First-principles data

Calculations on an H atom (neighbours Ga at 1.53 Å (which has 3 O), Zn at 2.08 Å (3 O); nearest O at 2.12 and 2.71 Å) at an O vacancy with one H 3.9 Å away (charge 0; as H on metal; the missing O was bonded to 1 In, 2 Ga and 1 Zn; the metals nearest to the vacant site are In at 2.0 Å, Zn at 2.3 Å, Zn at 2.4 Å, In at 2.6 Å and Zn at 3.5 Å) in low-density non-crystalline InGaZnO4 (mass density 5.24 g/cm³) with r2SCAN meta-GGA (remark: a learned potential made the glass; it may ionize in a larger cell; this form is never the stable one in HSE06) yield an integrated s spin density within the atom's PAW sphere of 0.003 electrons.

Calculations on a Ga atom (neighbours O at 1.86, 1.87, 1.92 and 1.93 Å; H at 1.74 Å; nearest metal Ga at 2.89 Å; 1.74 Å from the defect) at an O vacancy holding one H (charge 0; as H on metal; the missing O was bonded to 2 Ga and 2 Zn; nearest metals Zn at 1.8 Å, Ga at 1.9 Å, Ga at 2.0 Å, Zn at 2.2 Å and Ga at 3.3 Å) in amorphous Ga-Zn oxide (Ga:Zn = 5:1) with LAK on r²SCAN geometries (remark: a learned potential made the glass; it may ionize in a larger cell; this form is never the stable one in HSE06) yield an integrated s spin density within the atom's PAW sphere of 0.011 electrons, an α minus β p-electron population in the atom's PAW sphere of 0.015 electrons and a d spin density integrated over the atom's PAW sphere of 0.005 electrons.

Calculations on a Ga atom (neighbours O at 1.88, 1.93 and 1.94 Å; H at 1.54 Å; nearest metal Ga at 2.76 Å; 1.54 Å from the defect) at an O vacancy holding one H (charge 0; as H on metal; the missing O was bonded to 3 Ga; nearest metals Ga at 1.6 Å, Ga at 1.8 Å, Ga at 2.3 Å, Ga at 3.3 Å and Ga at 3.7 Å) in amorphous Ga2O3 with HSE06 on r²SCAN geometries (remark: a learned potential made the glass; this form is never the stable one in HSE06) yield an integrated s spin density within the atom's PAW sphere of -0.004 electrons, an α minus β p-electron population in the atom's PAW sphere of 0.024 electrons and a d spin density integrated over the atom's PAW sphere of 0.011 electrons.

Calculations on an O atom (neighbours Zn at 1.85 Å (which has 3 O), In at 2.06 Å (4 O), In at 2.10 Å (6 O); 3.24 Å from the defect) at an O vacancy with one H 6.0 Å away (charge 0; as H on metal; the missing O was bonded to 1 In and 2 Ga; the metals nearest to the vacant site are In at 2.0 Å, Zn at 2.2 Å, Ga at 2.5 Å, Ga at 3.0 Å and In at 3.1 Å) in In-Ga-Zn oxide (amorphous, 2:3:1 metal atomic ratio) with r2SCAN meta-GGA (remark: a learned potential made the glass; this form is never the stable one in HSE06) yield an integrated s spin density within the atom's PAW sphere of 0.007 electrons and an α minus β p-electron population in the atom's PAW sphere of 0.050 electrons.

With HSE06 on r²SCAN geometries, we obtain for a Ga atom (neighbours O at 1.84, 1.85, 1.86, 1.99 and 2.16 Å; nearest metal Zn at 2.98 Å; 4.64 Å from the defect) at an O vacancy (charge +1; the missing O was bonded to 3 Ga; nearest metals Ga at 1.6 Å, Ga at 2.1 Å, Ga at 2.2 Å, Ga at 3.1 Å and Zn at 3.3 Å) in amorphous Ga-Zn oxide (Ga:Zn = 2:1) (remark: a learned potential made the glass; this form is never the stable one in HSE06) an integrated s spin density within the atom's PAW sphere of 0.002 electrons, an α minus β p-electron population in the atom's PAW sphere of 0.002 electrons and a d spin density integrated over the atom's PAW sphere of 0.001 electrons.